DFT results

Q: What does r²SCAN give for Y2VGa6 in P-3m1?
A: The electrons per atom (filled shells, Ga 4p) is 2.1 and the band centre from the Fermi level (filled shells, Ga 4p) is -3.47 eV.

Q: What does r²SCAN give for orthorhombic Hf₂Pd₃ in Cmcm?
A: The electrons per atom (filled shells, Hf 5d) is 2.8, the band centre from the Fermi level (filled shells, Hf 5d) is -2.85 eV, the electrons per atom (filled shells, Pd 4d) is 9.2 and the band centre from the Fermi level (filled shells, Pd 4d) is -3.75 eV.